Simulation summary

CuI5P (space group P-1, triclinic) by r2SCAN+rVV10 => density 4.75 g/cm³, energy above competing phases 32 meV/atom, cohesive energy 2.22 eV/atom, states at Fermi level 0.58 per eV per atom
scandium iridium boride (Sc6Ir2B) (space group P4/mmm, tetragonal) by r2SCAN meta-GGA => density 6.42 g/cm³, energy above competing phases 226 meV/atom, cohesive energy 5.50 eV/atom, states at Fermi level 0.57 per eV per atom